| Crystal | Space group | System | Method | Remark | Result |
|---|---|---|---|---|---|
| TiPt3S8 | P-3m1 | - | rVV10 | - | ΔHf -0.7 eV atom⁻¹ |
| HgZnS₂ | Pmn2₁, No. 31 | - | PET-OMAD-S (machine-learned potential) | - | ΔHf -0.5 eV atom⁻¹ |
| InGa₄PAs₄ | R3m, No. 160 | - | hybrid DFT (HSE06) | - | computed band-gap energy 0.9 eV |
| Ti₄PtCu | P4/mmm, No. 123 | - | PET-OMat-S (machine-learned potential) | without LO-TO splitting | highest-frequency Γ mode without LO–TO splitting 313 cm-1 |
| SrClBr | R-3m | +1% biaxial strain in the (11-20) plane | DFT (PBEsol) | - | E(ε) − E(0) 0.825 meV atom⁻¹; mean biaxial stress (tension positive) 0.432 GPa |
| Y2NiN2 | I4/mmm | - | WC | - | density of electronic states g(E) within roughly 0.2 eV on either side of the Fermi level 0.247 states/eV per atom |
| Rb₂NaInF₆ | I4/m, No. 87 | +2.4% biaxial strain in the (110) plane | DFT (r2SCAN) | doubtful | lowest ω_opt(Γ) (< 0 if imaginary) 25.70 cm-1; ε∞ (isotropic average) 2.063; static refractive index n(0) averaged over directions 1.437 |
| LaLuS₂ | P4/mmm, No. 123 | - | MACE-MPA-0 (machine-learned potential) | - | B0 91 GPa |